Computed values

the reaction Ru(C6H6)(chd)* → Ru(cyclo[CH2CHCHCHCHCH])(C6H6)* + H* on Ru(10-15) precovered with 5.9 NH per nm² (1.69 nm² cell, chd: 1,3-cyclohexadiene) was studied in rev-vdW-DF2 (remark: the barrier may be far too high, as the path may not begin at the reactant's lowest pose; the layer rearranges into a higher form than its reference, and a lower one may exist; the search may have missed a lower arrangement of the layer; DFT didn't follow the whole path), where its length of the breaking C-H bond in the transition state equals 1.11 Å, its magnitude of the TS imaginary frequency with the slab atoms held fixed equals 91 cm^-1, its Q_ads^TS (Bader, net) equals -0.57 e and its ZPE correction to Ea,fwd equals -0.07 eV.